perovskite-phase BaTiO₃ with La occupying 1 of the Ba sites and Al occupying 1 of the Ti sites in 8 formula units, one quasi-random cell, stress-free, space group R3m by r2SCAN+rVV10 (remark: not checked against measurements) => average distance from Al to its bonded neighbors 1.983 Å, shortest nearest-neighbour bond length at Al sites 1.980 Å, Al effective coordination number 6, max. Al displacement from ideal site 0.03 Å, max. O displacement from ideal site 0.09 Å
decomposition of adsorbed CH₃C into adsorbed CH₃ and adsorbed C on Al/Cu-terminated θ-CuAl₂(101) by rev-vdW-DF2 (remark: this method missed its lab check) => activation energy (Ea) relative to the adsorbed reactant state 1.52 eV
4H-SiC (P6₃mc), substitutional aluminum impurity at the silicon site adjacent to the hydrogen interstitial, 4H polytype, charge 0, on the Si site with 4 C at 1.88 to 1.89 Å, atom: C with 1 H at 1.10 Å and 3 Si at 1.88 to 1.89 Å, 1.1 Å from the defect by PBEsol ΔSCF on r2SCAN geometries (remark: such values missed their lab check; it made C-H's shift too negative) => C 1s BE shift referenced to the same crystallographic site in the pristine host 0.56 eV, C 1s core-level shift with respect to the site-averaged pristine bulk value 0.59 eV
HfSiO4 (I41/amd), Er on Si's site by HSE (remark: the host's gap may be too narrow; not checked against measurements; 4f levels left out) => (0/-1) thermodynamic transition level above the valence band edge 1.64 eV, (0/-1) thermodynamic transition level below the conduction band edge 5.61 eV
Cr impurity in the Σ5 (001) twist GB of bcc Mo, one solute atom per 0.99 nm² by GGA-PBEsol (remark: the same calculation in r2SCAN missed its lab check) => segregation energy at the most stable site, relative to a substitutional site in bulk Mo (negative = favorable segregation) -0.40 eV
HfF4(100), ligand transfer F* + Zn(CH3)2 → CH3* + ZnF(CH3), which hands CH3 to a top Hf atom (originally bonded to 6 F), 1.52 nm² cell by HSE06-D3(BJ)//r2SCAN+rVV10 (remark: not checked against measurements) => pre-reaction adsorption energy, negative for a bound state -0.78 eV, energy change of reaction, separated reactants to products after desorption 1.12 eV, ΔE from separated reactants to adsorbed products, prior to desorption -0.75 eV, desorption energy (E_des) of the gas-phase product 1.87 eV
wurtzite BeO (P6₃mc), substitutional calcium impurity at the beryllium site, with the pure elements as reservoirs by r2SCAN with HSE06 band edges (remark: not converged with the cell's size; not checked against measurements) => formation energy with the Fermi level at midgap 3.39 eV, favoured charge state with the Fermi energy at the middle of the band gap 0.00 e
gaseous Sn(OMe)4, name: tetramethoxotin by binary-encounter-Bethe (BEB) theory on G0W0 levels//ωB97X-D3(BJ) (remark: this method missed its lab check) => σ_max (total electron-impact ionization) 22.6 Å²
rhombohedral perovskite LaAlO₃, substitutional hafnium impurity at the aluminum site adjacent to a substitutional nitrogen impurity at the oxygen site, in its lowest form at each charge by DD-r2SCAN (remark: rough, as the host's stress is far from linear; not checked against measurements) => d(ET − EV)/dp, +2/0 level -3 meV/GPa, pressure derivative of the (+2/0) level depth below the conduction-band minimum -6 meV/GPa
a-In-Zn-O (cation ratio In:Zn = 1:1), O atom (bonded to 2 In and 1 Zn; 3.37 Å from the defect) at an O vacancy with one H 3.6 Å away (charge -1; as H on metal; the missing O was bonded to 1 In and 3 Zn; the metals nearest to the vacant site are In at 2.0 Å, Zn at 2.1 Å, In at 2.4 Å, In at 2.6 Å and Zn at 3.1 Å) by LAK on r2SCAN geometries (remark: such values missed their lab check; a learned potential made the glass; it may ionize in a larger cell; metals trap two of the electrons, and in HSE06 such forms are almost never as stable as charge +1) => electric quadrupole coupling constant C_Q of the O-17 nucleus 4.57 MHz
La on Si's site with added H near the interface of nitrided SiO2 on the polar faces of 4H-SiC, 2.9 Å into the 4H-SiC from interface 1, the Si face, (0001), of 4H-SiC against nitrided SiO2 by r²SCAN (remark: one site in one model; one charge is only metastable; not checked against measurements) => Fermi level above the 4H-SiC VBM at which charge states -1 and -2 have equal formation energy 2.73 eV
monoclinic HfO₂, substitutional fluorine impurity at the oxygen site adjacent to a substitutional niobium impurity at the hafnium site, charge +1, spin 1/2, on the O site with 3 Hf at a mean 2.08 Å, about C1 symmetry, nucleus: Nb with 6 O at 1.99 to 2.21 Å and 1 F at 2.22 Å, part of the defect and with the most spin by r2SCAN on HSE06 geometries (remark: transition-metal guests' couplings missed their lab check; the orbital term is left out, and may be large; in a test radical the isotropic part was over 25% off the all-electron value) => axial part (A∥ − A_iso)/2 of the niobium-93 hyperfine tensor -98.6 MHz
OH adsorbed on Ir(111) precovered with 1.9 hfac per nm², 1.61 nm² cell, hfac: hexafluoroacetylacetonate by rev-vdW-DF2 (remark: the layer rearranges into a higher form than its reference, and a lower one may exist) => q_Bader(ads) -0.37 e, ΔΦ (after minus before adsorption) 0.03 eV, wavenumber of the stiffest harmonic adsorbate mode 3522 cm-1
the reaction AlH3(N(CH3)3)* → AlH2(N(CH3)3)* + H* on Al-terminated Al3Ta(110) precovered with 8.6 CH3O per nm², 1.4 nm² cell by rev-vdW-DF2 (remark: this method missed its lab check on clean surfaces' barriers; the layer has a lower arrangement that the search missed; the surface itself rearranges; the layer rearranges into a higher form than its reference, and a lower one may exist; any barrier to entering the layer is left out; only an estimate, as no saddle converged) => apparent activation barrier, referenced to the gas-phase reactant 0.16 eV
otherwise H-covered Si(001) (2 × 1), top layer Ge, band of the antisymmetric Ge-Si stretch of SiH2 bonded to two Ge (one mode per cell) at the reacting site before the step SiH2* → Si* + H2(g) (bridging the two atoms of one dimer (Ge and Ge)), 2.4 nm² cell by r2SCAN+rVV10 (remark: not checked against measurements; less sure, as it couples to atoms that were held) => infrared intensity I⊥ (per cell, field perpendicular to the surface plane) 0.0 km/mol
RhSi (Pnma), vacancy-mediated migration of palladium, on Si's site, paired with a vacancy of Si, axes b < a < c by r²SCAN (remark: this method missed its lab check) => activation energy of diffusion at a fixed vacancy concentration 0.20 eV